Formula & System & Functional & Remark & Result \\
\hline
SiH2Cl adsorbed on Si-terminated NiSi2(111) precovered with 5.2 CH2CHCH2 per nm² & 1.15 nm² cell & rev-vdW-DF2 & the surface itself rearranges; the layer has a lower arrangement that the search missed; the search may have missed a lower arrangement of the layer & shortest Si(adsorbate)–Si(surface) bond length 2.33 angstrom; length of the longest Si-H bond within the adsorbed species 1.49 angstrom; internal Si-Cl bond length of the adsorbate 2.12 angstrom \\
cyclo[CH(SiH)CHCHCHCH] adsorbed on Si/Ti-terminated C54-TiSi2(131) (axes a < b < c) & - & rev-vdW-DF2 & some starts fell apart, so it may be short-lived & shortest Si(adsorbate)–Si(surface) bond length 2.40 angstrom; shortest Si–Ti bond length between adsorbate and surface 2.63 angstrom; shortest H–Ti bond length between adsorbate and surface 1.89 angstrom; shortest C–Ti bond length between adsorbate and surface 2.54 angstrom; internal Si-H bond length of the adsorbate 1.70 angstrom; internal Si-C bond length of the adsorbate 2.00 angstrom \\
SiH$_2$CH$_3$* on Si-terminated tetragonal MoSi$_2$(112) with Cl* preadsorbed at 8.1 nm⁻² & slab area 1.24 × 10⁻¹⁴ cm² per cell & rev-vdW-DF2 & the surface itself rearranges; the layer rearranges into a higher form than its reference, and a lower one may exist; an adsorbed state may be short-lived; the layer has a lower arrangement that the search missed; may include a further rebuilding of the surface & shortest Si(adsorbate)–Si(surface) bond length 2.40 angstrom; internal C-H bond length of the adsorbate 1.10 angstrom; internal C-Si bond length of the adsorbate 1.89 angstrom; internal Si-H bond length of the adsorbate 1.49 angstrom \\
SiHI$_2$* on Si-terminated tetragonal WSi$_2$(112) with I* preadsorbed at 5.6 nm⁻² & slab area 1.24 × 10⁻¹⁴ cm² per cell & rev-vdW-DF2 & the surface itself rearranges; the layer rearranges into a higher form than its reference, and a lower one may exist; the layer has a lower arrangement that the search missed; may include a further rebuilding of the surface & shortest Si(adsorbate)–Si(surface) bond length 2.39 angstrom; length of the longest I-Si bond within the adsorbed species 2.48 angstrom; internal Si-H bond length of the adsorbate 1.50 angstrom \\
SiH$_3$ adsorbate on Si-terminated NbSi$_2$(10$\bar{1}$2) bearing 5.2 I atoms nm⁻² & slab area 1.53 × 10⁻¹⁴ cm² per cell & rev-vdW-DF2 & the layer rearranges into a higher form than its reference, and a lower one may exist; an adsorbed state may be short-lived & shortest Si(adsorbate)–Si(surface) bond length 2.31 angstrom; shortest Si–Nb bond length between adsorbate and surface 2.89 angstrom; shortest H–Nb bond length between adsorbate and surface 2.02 angstrom; length of the longest Si-H bond within the adsorbed species 1.60 angstrom \\